We ran DFT-PBEsol on InGaP2 [Pmc21] and found that its mean atomic volume is 23 Å3/atom.